First-principles data

| crystal | symmetry | measured | method | remark | result |
|---|---|---|---|---|---|
| (101)-oriented B2 O7 Si1 Sr2 surface | No. 113 | - | DFT (r2SCAN) | - | surface energy 0.84 J/m2 |
| cubic MgS (100) on top of monoclinic Zn2V2O7 (110) | - | - | r2SCAN+rVV10 with HSE06 band edges | - | valence offset (film less substrate) 2.02 eV; conduction offset (film less substrate) 2.40 eV |
| monoclinic As2Se3 (010) on top of orthorhombic Sr2SnS4 (010), lattice match 3 | - | - | r2SCAN+rVV10 with HSE06 band edges | - | valence offset (film less substrate) 0.159 eV; conduction offset (film less substrate) -1.46 eV |
| tetragonal Ca4Sb2O (001) covered by tetragonal CaMoO4 (101) | - | - | r2SCAN+rVV10 | - | work of separation 0.806 J/m²; shortest distance across 2.33 Å; interface dipole -1.75 eV |
| Si (001) covered by Sb | - | Sb on Si: Schottky barrier for electrons 0.3 eV (100 to 200 K, n-type, polycrystalline contact, (111) and (100) faces, C-V), Schottky barrier for holes 0.6 eV (single crystal, (111) face, p-type Si, Sb thickness in monolayer regime, synchrotron core-level spectroscopy) | r2SCAN with HSE06 band edges | - | electron barrier 0.231 eV; hole barrier 0.888 eV |
| defect chalcopyrite ZnAl2Se4 (001) covered by cubic NaCl (100), lattice match 2 | - | - | r2SCAN+rVV10 | - | work of separation 0.235 J/m²; shortest distance across 2.34 Å; interface dipole -3.30 eV |
| InGaSb (43.75% In)/AlAsSb (75% Sb) heterostructure on In0.25Al0.75Sb(001) | - | - | HSE06 + spin-orbit coupling | - | electron barrier from the first layer into the second 0.425 eV; hole barrier from the first layer into the second 0.445 eV; theoretical first layer's gap 0.256 eV; theoretical second layer's gap 1.13 eV |
| P-3m1 MgBr2(0001) on R-3m NaErS2(0001) | - | - | r2SCAN+rVV10 | - | work of separation 0.241 J/m²; shortest distance across 3.21 Å; interface dipole 0.226 eV |
| Ru (10-10)/ML phosphorene contact | - | - | r2SCAN+rVV10 with HSE06 band edges | the sheet didn't stay whole; this method failed a lab check: a barrier's change between two contacts, against spectra | electron barrier 0.548 eV; hole barrier 0.969 eV |
| cubic SrO (100) covered by hexagonal NiSb (10-10) | - | - | r2SCAN+rVV10 | this method failed a lab check: work of separation | work of separation 0.435 J/m² |
| Ba1 Cu2 O5 S2 Sc2 Sr2 | No. 139 | - | DFT (r2SCAN) | - | density 5.14 g/cm³; energy above competing phases 23 meV/atom; cohesive energy 5.63 eV/atom |
| C2 Ti1 V1 | No. 166 | - | DFT (r2SCAN) | - | bulk modulus 293 GPa |
| Hf2 Si1 | No. 140 | - | DFT (r2SCAN) | - | volume 18.5 Å³/atom |
| antifluorite Na2Te (111) covered by antifluorite Li2O (111) | - | - | r2SCAN+rVV10 | - | work of separation 0.304 J/m²; shortest distance across 2.54 Å; interface dipole -0.318 eV |
| palmierite-type Ba3V2O8 (0001) on top of rhombohedral Ba3Nb2O8 (0001) | - | - | r2SCAN+rVV10 with HSE06 band edges | - | valence offset (film less substrate) -0.00779 eV; conduction offset (film less substrate) -0.856 eV |
| MoTe2/PdS2 vdW heterojunction | - | - | r2SCAN+rVV10 with HSE06 band edges | this method failed a lab check: barrier for holes | hole barrier from the lower sheet into the upper -1.08 eV |
| cubic BaF2 (111) on top of rhombohedral Bi2Te3 (0001) | - | - | r2SCAN+rVV10 with HSE06 band edges | - | valence offset (film less substrate) -3.64 eV; conduction offset (film less substrate) 4.93 eV |
| Cl1 N3 Ta2 | No. 12 | - | DFT (r2SCAN) | - | net moment 0.00 μB/atom |
| cubic La2Hf2O7 (110) on top of pyrochlore La2Zr2O7 (110) | - | - | r2SCAN+rVV10 with HSE06 band edges | - | valence offset (film less substrate) 0.102 eV; conduction offset (film less substrate) 0.459 eV |
| InGaAs (56.25% In)/In0.125Al0.875As0.5Sb0.5 heterostructure on In0.625Al0.375As(001) | - | - | HSE06 + spin-orbit coupling | - | electron barrier from the first layer into the second 1.04 eV; hole barrier from the first layer into the second 0.00481 eV; theoretical first layer's gap 0.540 eV; theoretical second layer's gap 1.58 eV |
| β-Al0.5In0.25Ga1.25O3/β-(Al0.75Ga0.25)2O3 heterostructure on β-Al1.5In0.25Ga0.25O3(−201) | - | - | a dielectric-dependent hybrid + spin-orbit coupling | - | electron barrier from the first layer into the second 0.991 eV; theoretical first layer's gap 5.25 eV; theoretical second layer's gap 6.84 eV |
| Pna21 MgGeN2(100) on Pmc21 AlInN2(010) [wurtzite (10-10)] | - | - | r2SCAN+rVV10 | - | work of separation 3.65 J/m²; shortest distance across 1.92 Å; interface dipole -0.0384 eV |
| hexagonal AlN (0001)A covered by cubic LaZn (111), lattice match 2 | - | - | r2SCAN+rVV10 | this method failed a lab check: work of separation | work of separation 3.00 J/m² |
| cubic YbHg (111) covered by fcc Cu (111) | - | - | r2SCAN+rVV10 | - | work of separation 2.34 J/m²; shortest distance across 2.64 Å; contact potential 1.21 eV |